First-principles data

With Stillinger-Weber (force field), we obtain for HgZnS$_2$ (P3m1) a softest optical mode frequency at q = 0 (negative if unstable) of 74.46 1/cm.

With PBE, we obtain for La2YLuO6 (Cm) a softest optical mode frequency at q = 0 (negative if unstable) of 76.33 1/cm.

With PBE, we obtain for Ta$_2$CuAl (Pmmm) a softest optical mode frequency at q = 0 (negative if unstable) of 74.56 1/cm.

With MACE-MPA-0 (machine-learned potential), we obtain for Ta$_3$Nb$_2$ (C2/m) a softest optical mode frequency at q = 0 (negative if unstable) of 98.99 1/cm.

With PET-OMAD-S (machine-learned potential), we obtain for TaNbC (P3m1) a softest optical mode frequency at q = 0 (negative if unstable) of 139.4 1/cm.

Calculations on WGeSi (I4mm) with PET-MAD-S 1.6 (machine-learned potential) yield a softest optical mode frequency at q = 0 (negative if unstable) of 188.3 1/cm.

With PBEsol, we obtain for NbMoB$_4$ (P6/mmm) a softest optical mode frequency at q = 0 (negative if unstable) of 105.3 1/cm.

With PET-OMat-S (machine-learned potential), we obtain for Fe2CoNi (Pmmm) a softest optical mode frequency at q = 0 (negative if unstable) of 126.3 1/cm.